Calculated properties

(011) orthorhombic La₂BeB₇ surface [Pnma]; r²SCAN+rVV10; work function 3.1 eV
(332) CuAl2-type Fe₂B surface; r2SCAN; work function 4.6 eV [measured: Fe2B (I4/mcm): work function 3.3 eV]
(110) tetragonal Tm₂RuAl surface [P4/mmm]; r2SCAN; work function 3.8 eV
(314̄2) rhombohedral Hf₁₂N₁₃ surface [R3̄]; PBEsol; work function 2.4 eV